CaNbO4 (space group P-1) by r²SCAN -> a-axis length 5.294 Å, b lattice parameter 5.419 Å, cell length c 6.419 Å, mass density 3.849 g/cm³, mean NN distance 1.889 Å, minimum atomic pair distance r_min 1.439 Å